{"compound": "Zn3K2S4", "space_group": "Ibam, no. 72", "method": "GGA-PBE", "mass per unit volume [g cm⁻³]": 3.14, "E_coh [eV atom⁻¹]": 2.89}
{"compound": "Al6Cs4O11", "space_group": "C2/m, no. 12", "method": "r²SCAN", "mass per unit volume [g cm⁻³]": 4.24, "energy relative to the most stable decomposition products [meV per atom]": 27, "E_coh [eV atom⁻¹]": 5.52}
{"compound": "VBaCl3", "space_group": "P21/m, no. 11", "method": "r²SCAN+U+rVV10", "mass per unit volume [g cm⁻³]": 3.89, "energy relative to the most stable decomposition products [meV per atom]": 318}
{"compound": "BaPbWO5", "space_group": "C2/m", "method": "r²SCAN", "mass per unit volume [g cm⁻³]": 7.19, "energy relative to the most stable decomposition products [meV per atom]": 66, "E_coh [eV atom⁻¹]": 5.78}
{"compound": "CuBiP2Se6", "space_group": "P-31c, no. 163", "method": "r²SCAN+rVV10", "mass per unit volume [g cm⁻³]": 5.45, "energy relative to the most stable decomposition products [meV per atom]": 17, "E_coh [eV atom⁻¹]": 3.21}
{"compound": "Lu2RhIn8", "space_group": "P4/mmm", "method": "r²SCAN", "mass per unit volume [g cm⁻³]": 9.07, "energy relative to the most stable decomposition products [meV per atom]": -2, "E_coh [eV atom⁻¹]": 3.48, "Fermi-level density of states [per eV per atom]": 0.38}
{"compound": "Ga3Ir2Sr", "space_group": "P6/mmm, no. 191", "method": "r²SCAN", "mass per unit volume [g cm⁻³]": 10.28, "E_coh [eV atom⁻¹]": 4.57, "Fermi-level density of states [per eV per atom]": 0.43}
{"compound": "Zn3Fe4VC", "space_group": "P4/mmm, no. 123", "method": "GGA-PBE", "mass per unit volume [g cm⁻³]": 7.53, "energy relative to the most stable decomposition products [meV per atom]": 130, "E_coh [eV atom⁻¹]": 4.03, "Fermi-level density of states [per eV per atom]": 0.88}
{"compound": "NbLi4Se2Cl3", "space_group": "R3m, no. 160", "method": "vdW-DF-cx", "mass per unit volume [g cm⁻³]": 3.78}
{"compound": "Hf2SrBaO6", "space_group": "Imm2, no. 44", "method": "r²SCAN", "mass per unit volume [g cm⁻³]": 7.95, "energy relative to the most stable decomposition products [meV per atom]": 13, "E_coh [eV atom⁻¹]": 7.00}
{"compound": "Au2LaCaGe2", "space_group": "P-6m2, no. 187", "method": "r²SCAN", "mass per unit volume [g cm⁻³]": 8.75, "energy relative to the most stable decomposition products [meV per atom]": 23, "E_coh [eV atom⁻¹]": 4.30, "Fermi-level density of states [per eV per atom]": 0.52}
{"compound": "Be2SiO4 (beryllium silicate)", "space_group": "Pnnm, no. 58", "method": "r²SCAN", "mass per unit volume [g cm⁻³]": 3.59, "energy relative to the most stable decomposition products [meV per atom]": 157, "E_coh [eV atom⁻¹]": 6.23, "experiment": "Be2SiO4 (phenakite, R-3): density 2.98 g/cm³ (298 K)"}
{"compound": "HfI3 (hafnium triiodide)", "space_group": "P63/mcm, no. 193", "method": "r²SCAN+rVV10", "mass per unit volume [g cm⁻³]": 6.26, "energy relative to the most stable decomposition products [meV per atom]": -38, "E_coh [eV atom⁻¹]": 3.76, "Fermi-level density of states [per eV per atom]": 0.33}
{"compound": "CuKF4", "space_group": "Cmc21, no. 36", "method": "r²SCAN", "mass per unit volume [g cm⁻³]": 3.56, "energy relative to the most stable decomposition products [meV per atom]": 17, "E_coh [eV atom⁻¹]": 3.56}
{"compound": "MnOHCl", "space_group": "Pnma, no. 62", "method": "r²SCAN+U+rVV10", "mass per unit volume [g cm⁻³]": 3.17, "energy relative to the most stable decomposition products [meV per atom]": -26}
{"compound": "V5N4", "space_group": "I4/m, no. 87", "method": "r²SCAN", "mass per unit volume [g cm⁻³]": 6.06, "energy relative to the most stable decomposition products [meV per atom]": 95, "E_coh [eV atom⁻¹]": 5.90, "Fermi-level density of states [per eV per atom]": 0.55}
{"compound": "ScTl3F6", "space_group": "C2/m, no. 12", "system": "NM calculation", "method": "r²SCAN", "mass per unit volume [g cm⁻³]": 7.07, "E_coh [eV atom⁻¹]": 4.40}
{"compound": "Mo3Fe2Cs12O18", "space_group": "Cm, no. 8", "method": "r²SCAN+U", "mass per unit volume [g cm⁻³]": 4.27, "energy relative to the most stable decomposition products [meV per atom]": 17}
{"compound": "Fe3Mn3GeP2", "space_group": "P-62m, no. 189", "method": "GGA-PBE", "mass per unit volume [g cm⁻³]": 7.17, "energy relative to the most stable decomposition products [meV per atom]": 36, "E_coh [eV atom⁻¹]": 4.50, "Fermi-level density of states [per eV per atom]": 0.54}
{"compound": "LiAlF4", "space_group": "I-4m2", "method": "r²SCAN", "mass per unit volume [g cm⁻³]": 2.77, "energy relative to the most stable decomposition products [meV per atom]": 23, "E_coh [eV atom⁻¹]": 5.08}
{"compound": "ThTi2O6 (thorium titanate)", "space_group": "C2/c, no. 15", "method": "r²SCAN", "mass per unit volume [g cm⁻³]": 6.43, "energy relative to the most stable decomposition products [meV per atom]": 2, "E_coh [eV atom⁻¹]": 7.21, "experiment": "density 6.462 g/cm³ (α, synthetic, flux method, X-ray diffraction)"}
{"compound": "half-Heusler HfPtGe", "space_group": "F-43m", "method": "r²SCAN", "mass per unit volume [g cm⁻³]": 12.82, "energy relative to the most stable decomposition products [meV per atom]": -243, "E_coh [eV atom⁻¹]": 6.38}
{"compound": "K2PdBr6", "space_group": "Fm-3m", "method": "GGA-PBE", "mass per unit volume [g cm⁻³]": 3.79, "energy relative to the most stable decomposition products [meV per atom]": -31, "E_coh [eV atom⁻¹]": 2.49}
{"compound": "MoO2Br2 (molybdenum dibromide dioxide)", "space_group": "Fmm2, no. 42", "method": "r²SCAN+rVV10", "mass per unit volume [g cm⁻³]": 4.27, "energy relative to the most stable decomposition products [meV per atom]": -32, "E_coh [eV atom⁻¹]": 4.35}
{"compound": "K3Te7", "space_group": "Cmmm, no. 65", "method": "GGA-PBEsol", "mass per unit volume [g cm⁻³]": 4.38, "Fermi-level density of states [per eV per atom]": 0.44}
{"compound": "Pd2FeMn", "space_group": "P4/mmm, no. 123", "method": "r²SCAN", "mass per unit volume [g cm⁻³]": 9.40, "energy relative to the most stable decomposition products [meV per atom]": 88, "E_coh [eV atom⁻¹]": 4.28, "Fermi-level density of states [per eV per atom]": 0.76}
{"compound": "Pd2Se3Cl", "space_group": "P-1", "method": "r²SCAN+rVV10", "mass per unit volume [g cm⁻³]": 6.12, "energy relative to the most stable decomposition products [meV per atom]": 31, "E_coh [eV atom⁻¹]": 3.46}
{"compound": "Al3ScCO4", "space_group": "R3m, no. 160", "method": "r²SCAN", "mass per unit volume [g cm⁻³]": 3.59, "E_coh [eV atom⁻¹]": 6.30}
{"compound": "SrSO4", "space_group": "Cmcm", "method": "GGA-PBE", "mass per unit volume [g cm⁻³]": 3.36, "E_coh [eV atom⁻¹]": 5.08, "experiment": "SrSO4 (celestine, Pnma): density 3.96 g/cm³"}
{"compound": "Mn3As2", "space_group": "P42/mcm", "method": "r²SCAN", "mass per unit volume [g cm⁻³]": 5.12, "energy relative to the most stable decomposition products [meV per atom]": 12, "E_coh [eV atom⁻¹]": 3.50}
{"compound": "CuCoLa2I", "space_group": "P-6m2, no. 187", "method": "r²SCAN", "mass per unit volume [g cm⁻³]": 6.51, "energy relative to the most stable decomposition products [meV per atom]": 45, "E_coh [eV atom⁻¹]": 4.15, "Fermi-level density of states [per eV per atom]": 0.45}
{"compound": "CaTh2Br6", "space_group": "C2/m", "method": "r²SCAN+rVV10", "mass per unit volume [g cm⁻³]": 5.86, "energy relative to the most stable decomposition products [meV per atom]": 218, "E_coh [eV atom⁻¹]": 4.27, "Fermi-level density of states [per eV per atom]": 0.49}